Computed values

Calculations on trigonal Eu2H3Cl (No. 164) (+2.4% biaxial strain in the (0001) plane, other dimensions held) with PBEsol yield a magnetic moment per atom of 2.33 μB per atom. Calculations on MnFeCo3Ni3 (Cmmm) with vdW-DF2 yield a magnetic moment per atom of 1.49 μB per atom. Calculations on orthorhombic TbOF (No. 67) (on the lattice of ErOF) with PBEsol yield a magnetic moment per atom of 0.00 μB per atom. Calculations on trigonal Na2IrF6 (sodium hexafluoroiridate(IV)) (No. 162) with LDA yield a magnetic moment per atom of 0.11 μB per atom.